First-principles data

| Compound | Symmetry | Functional | Energy of mixing from CsRhSe2 and CsRhS2 in the R-3m structure [meV/atom] |
|---|---|---|---|
| CsRhSeS | R3m, rhombohedral | r²SCAN | 5.122 |